Simulation summary

Q: What does r2SCAN give for neutral V_B (site 11 of 12) in GaB6As [C2, no. 5] (32-atom cell)?
A: The electronic density of states near the Fermi level (within about 0.4 eV) is 0.110 states/eV per atom.

Task: estimate the r2SCAN result for neutral V_Y in AuCu3-type In3Y [Pm-3m, no. 221] (32-atom cell) (remark: doubtful).
Answer: electronic density of states near the Fermi level (within about 0.4 eV) 0.420 states/eV per atom

Q: What does rev-vdW-DF2 give for I_Se (site 2 of 3) in Pt2Se3Te [P3m1, no. 156] (8.33% I)?
A: The electronic density of states near the Fermi level (within about 0.4 eV) is 0.401 states/eV per atom.

Task: estimate the r2SCAN result for Ag17CdNa9 [P-62m, no. 189].
Answer: electronic density of states near the Fermi level (within about 0.4 eV) 0.261 states/eV per atom